DFT results

Zn4Ge4TeSe3 [P3m1, #156] was studied in MACE-MPA-0 (machine-learned potential) (remark: doubtful: the cell and its end members may not have kept one structure), where its energy of mixing from ZnGeTe and ZnGeSe in the P3m1 structure equals 3.693 meV/atom.